* Bi3RhZrIr3O14 [C2, monoclinic]: DFT-r2SCAN (remark: the magnetic order is undecided) highest magnetic moment on any atom 0.07 Bohr magnetons, spontaneous magnetization 0.02 T, magnitude of the spin polarization at the Fermi level 10 %, energy of the lowest non-ferromagnetic order relative to the ferromagnetic state 1 meV per magnetic atom
* VCrGe2 (vanadium chromium germanide) [P21/c, monoclinic]: DFT-r2SCAN highest magnetic moment on any atom 2.40 Bohr magnetons, spontaneous magnetization 0.00 T, magnitude of the spin polarization at the Fermi level 0.00 %
* TaFe2 [P63/mmc]: DFT-r2SCAN highest magnetic moment on any atom 2.55 Bohr magnetons, spontaneous magnetization 1.24 T, magnitude of the spin polarization at the Fermi level 36 %, energy of the lowest non-ferromagnetic order relative to the ferromagnetic state 43 meV per magnetic atom
* cubic perovskite barium manganite: r2SCAN+U highest magnetic moment on any atom 2.60 Bohr magnetons, spontaneous magnetization 0.00 T, energy of the lowest non-ferromagnetic order relative to the ferromagnetic state -25.4 meV per magnetic atom; vs measured: BaMnO3 (hexagonal, P63/mmc): ordered moment 3 μB (for Mn, 1.8 K)
* ZnReCl6 (zinc rhenium chloride) [P-31c, trigonal]: r2SCAN+rVV10 highest magnetic moment on any atom 1.79 Bohr magnetons, spontaneous magnetization 0.00 T, energy of the lowest non-ferromagnetic order relative to the ferromagnetic state -21 meV per magnetic atom
* ZrCo2Ag intermetallic [Fm-3m, cubic]: DFT-r2SCAN highest magnetic moment on any atom 1.66 Bohr magnetons, spontaneous magnetization 0.00 T, magnitude of the spin polarization at the Fermi level 0.00 %, energy of the lowest non-ferromagnetic order relative to the ferromagnetic state -83 meV per magnetic atom
* Cu3Cr2F17 (copper chromium fluoride) [P2/c, monoclinic]: r2SCAN+U+rVV10 highest magnetic moment on any atom 1.51 Bohr magnetons, spontaneous magnetization 0.00 T
* Zn3Fe2Al4Te12 (zinc iron aluminum telluride) [I-42m, tetragonal]: r2SCAN+rVV10 highest magnetic moment on any atom 3.41 Bohr magnetons, spontaneous magnetization 0.00 T, energy of the lowest non-ferromagnetic order relative to the ferromagnetic state -407 meV per magnetic atom
* LuScCr4Si4 (lutetium scandium chromium silicide) [C2/m, monoclinic]: DFT-r2SCAN highest magnetic moment on any atom 2.71 Bohr magnetons, spontaneous magnetization 0.00 T, magnitude of the spin polarization at the Fermi level 0.00 %
* La2HfO4 (lanthanum hafnium oxide) [Cm, monoclinic]: DFT-r2SCAN (remark: the magnetic order is undecided) highest magnetic moment on any atom 0.16 Bohr magnetons, spontaneous magnetization 0.02 T
* Cu8Fe4Sc4Ti2O21 [P1, triclinic]: r2SCAN+U (remark: the magnetic order is undecided) highest magnetic moment on any atom 4.02 Bohr magnetons, spontaneous magnetization 0.20 T, energy of the lowest non-ferromagnetic order relative to the ferromagnetic state -153 meV per magnetic atom
* La7Ga3 [P63mc]: DFT-r2SCAN highest magnetic moment on any atom 0.28 Bohr magnetons, spontaneous magnetization 0.00 T, magnitude of the spin polarization at the Fermi level 0.00 %, energy of the lowest non-ferromagnetic order relative to the ferromagnetic state -19.5 meV per magnetic atom
* CaLaCo2Ni6B2 [Cmmm, orthorhombic]: DFT-r2SCAN highest magnetic moment on any atom 1.81 Bohr magnetons, spontaneous magnetization 0.00 T, magnitude of the spin polarization at the Fermi level 0.00 %, energy of the lowest non-ferromagnetic order relative to the ferromagnetic state -60 meV per magnetic atom
* GdHfB4 [P6/mmm]: DFT-r2SCAN highest magnetic moment on any atom 7.07 Bohr magnetons, spontaneous magnetization 0.00 T, magnitude of the spin polarization at the Fermi level 0.00 %, energy of the lowest non-ferromagnetic order relative to the ferromagnetic state -13 meV per magnetic atom
* NaCoTaO4 (sodium cobalt tantalum oxide) [Pc, monoclinic]: r2SCAN+U (remark: the magnetic order is undecided) highest magnetic moment on any atom 2.46 Bohr magnetons, spontaneous magnetization 0.14 T, energy of the lowest non-ferromagnetic order relative to the ferromagnetic state -43 meV per magnetic atom
* LaMnAlO4 [P21/c]: r2SCAN+U highest magnetic moment on any atom 4.06 Bohr magnetons, spontaneous magnetization 0.00 T, energy of the lowest non-ferromagnetic order relative to the ferromagnetic state -12 meV per magnetic atom
* MgNi2Mn3O8 [Imm2]: r2SCAN+U highest magnetic moment on any atom 3.88 Bohr magnetons, spontaneous magnetization 0.56 T, energy of the lowest non-ferromagnetic order relative to the ferromagnetic state -42.8 meV per magnetic atom
* LaMnF6 [P21/m]: r2SCAN+U (remark: the magnetic order is undecided) highest magnetic moment on any atom 3.26 Bohr magnetons, spontaneous magnetization 0.43 T, energy of the lowest non-ferromagnetic order relative to the ferromagnetic state 0.0 meV per magnetic atom
* SrFeN (strontium iron nitride) [Cmcm, orthorhombic]: DFT-r2SCAN highest magnetic moment on any atom 2.34 Bohr magnetons, spontaneous magnetization 0.00 T, energy of the lowest non-ferromagnetic order relative to the ferromagnetic state -62 meV per magnetic atom
* V3SnSb2 (vanadium tin antimonide) [P21/m, monoclinic]: DFT-r2SCAN highest magnetic moment on any atom 2.19 Bohr magnetons, spontaneous magnetization 0.00 T, magnitude of the spin polarization at the Fermi level 0.00 %, energy of the lowest non-ferromagnetic order relative to the ferromagnetic state -130 meV per magnetic atom
* Li2Cr3Si3 (lithium chromium silicide) [P63/mcm, hexagonal]: DFT-r2SCAN highest magnetic moment on any atom 2.89 Bohr magnetons, spontaneous magnetization 0.00 T, magnitude of the spin polarization at the Fermi level 0.00 %, energy of the lowest non-ferromagnetic order relative to the ferromagnetic state -82.5 meV per magnetic atom
* FeCoGe4 (iron cobalt germanide) [P4/nbm, tetragonal]: DFT-r2SCAN highest magnetic moment on any atom 2.35 Bohr magnetons, spontaneous magnetization 0.00 T, magnitude of the spin polarization at the Fermi level 0.00 %, energy of the lowest non-ferromagnetic order relative to the ferromagnetic state -97 meV per magnetic atom
* Mn(SO4)F [C2/c, monoclinic]: r2SCAN+U highest magnetic moment on any atom 3.36 Bohr magnetons, spontaneous magnetization 0.00 T, energy of the lowest non-ferromagnetic order relative to the ferromagnetic state -6 meV per magnetic atom
* CsBiMn4Te3 [Amm2]: DFT-HSE06 highest magnetic moment on any atom 4.46 Bohr magnetons, spontaneous magnetization 0.00 T, energy of the lowest non-ferromagnetic order relative to the ferromagnetic state -210 meV per magnetic atom